First-principles data

1. elementary step Ir(hfac)(CO)2* → Ir(hfac)(CO)* + CO* on Al-precovered Ir(111) (11.2 Al/nm²), 1.61 nm² cell, hfac: hexafluoroacetylacetonate: r²SCAN+rVV10//rev-vdW-DF2 (remark: the same calculation in rev-vdW-DF2 missed its lab check on clean surfaces' barriers; the surface itself rearranges; it may split as it lands; the search may have missed a lower arrangement of the layer) activation barrier from the adsorbed reactant 0.95 eV
2. elementary step H2O2* → OOH* + H* on Rh(111) precovered with 1.9 cyclopentadienyl groups per nm², surface cell area 1.57 nm²: r²SCAN+rVV10//rev-vdW-DF2 (remark: the same calculation in rev-vdW-DF2 missed its lab check on clean surfaces' barriers; the slab's lower magnetic state isn't used; a reactant or product has no intact minimum; further bonds break past the saddle) activation barrier from the adsorbed reactant 0.58 eV